1. osmium [P6_3/mmc, #194], cleavage fracture on (0001) planes, fracture between adjacent planes of atoms initially 2.16 Å apart: RPBE on rescaled r2SCAN geometries (remark: not checked against measurements) relaxed work of separation W_sep in the 1×1 surface cell (both surfaces combined) 5.59 J/m^2, unrelaxed work of separation (both surfaces combined) 5.78 J/m^2, σ_max of the rigid traction–separation curve (estimated at the r²SCAN peak position) 43.7 GPa
2. copper [Fm-3m, #225], decohesion at a (100) layer of calcium atoms substituting for copper, 3.92 Ca atoms/nm² (1 per 4 primitive surface cells), charge-neutral supercell, cleaved between atomic layers 1.79 Å apart: PBEsol on rescaled r2SCAN geometries (remark: not checked against measurements) relaxed W_sep (total for the two surfaces) 2.02 J/m^2
3. CuBe [Pm-3m], cleavage on the (111) plane, cut between atomic planes 0.77 Å apart, with Cu outermost on one side and Be on the other: RPBE on rescaled r2SCAN geometries (remark: not checked against measurements) relaxed work of separation W_sep in the 1×1 surface cell (both surfaces combined) 3.74 J/m^2, unrelaxed work of separation (both surfaces combined) 4.17 J/m^2, σ_max of the rigid traction–separation curve (estimated at the r²SCAN peak position) 24.1 GPa
4. tantalum mononitride [P-6m2, #187], cleavage fracture on (10-11) planes, structure type: WC, bulk layer spacing at the cut: 1.59 Å, terminations of the two faces: Ta/N: RPBE on rescaled r2SCAN geometries (remark: not checked against measurements) relaxed work of separation W_sep in the 1×1 surface cell (both surfaces combined) 5.44 J/m^2, unrelaxed work of separation (both surfaces combined) 5.81 J/m^2, σ_max of the rigid traction–separation curve (estimated at the r²SCAN peak position) 53.9 GPa